With r2SCAN+rVV10, we obtain for the 193Ir Mössbauer spectrum of AgIrBr6 in C2/m a Mössbauer quadrupole splitting of iridium of 1.79 mm/s, an Ir-site Vzz of 11.5 ×10²¹ V/m² and an iridium electric field gradient (EFG) asymmetry parameter of 0.26.
Calculations on Ir-193 Mossbauer data on IrTeSe₄ in C2/m with r2SCAN+rVV10 yield a Mössbauer quadrupole splitting of iridium of 1.56 mm/s, an Ir-site Vzz of 9.16 ×10²¹ V/m² and an iridium electric field gradient (EFG) asymmetry parameter of 0.82.
With r²SCAN, we obtain for Au-197 Mossbauer data on intermetallic Ca₂RhAu in P4/mmm a Mössbauer quadrupole splitting of gold of -0.56 mm/s, an Au-site Vzz of -5.25 ×10²¹ V/m² and a gold electric field gradient (EFG) asymmetry parameter of 0.00.
Calculations on Au-197 Mossbauer data on intermetallic Ti₂AuAl in P4/mmm with r²SCAN yield a Mössbauer quadrupole splitting of gold of -2.91 mm/s, an Au-site Vzz of -27.4 ×10²¹ V/m² and a gold electric field gradient (EFG) asymmetry parameter of 0.00.